Na6O(SO4)2 in Fm-3m / DFT-PBEsol / energy of formation -1.78 eV/atom
MnCu3As2 in Pmma / DFT-r2SCAN / energy of formation 0.02 eV/atom
Ag15InAl16Se24S8 in P1 / HSEsol / energy of formation -0.77 eV/atom
Mn2Ni2RhBi4 in P42/m / DFT-r2SCAN / energy of formation -0.04 eV/atom